Formula & Symmetry & Case & Functional & Work function [eV] \\
\hline
UCuPO & P4/nmm & (100) surface plane, 3.7 Å film & r2SCAN meta-GGA & 3.9 \\
Hf$_2$TiSe$_2$Te$_4$ & - & Bi dopant on a Te site (next to 3 Hf) in a sheet, 1 in 12 & DFT (PBEsol) & 4.9 \\
ruthenium monoboride & I4$_1$md & (100) surface plane, 8.5 Å film & r2SCAN meta-GGA & 4.6 \\
Y$_3$AlSe$_2$ & - & slab cut parallel to the (001) plane, about 13 Å thick (on the ordered crystal's own axes), with Lu for the outermost Y & r2SCAN meta-GGA & 2.9 \\